First-principles data

| compound | symmetry | system | method | remark | surface energy γ [J m⁻²] |
|---|---|---|---|---|---|
| MnP-type IrSi | Pnma | (110) surface, 7.0 Å film | PBEsol | - | 2.33 |
| YVO3 | Pnma | (001) surface, 5.2 Å film | HSE06 | doubtful: it includes the strain energy of another functional's geometry | 1.45 |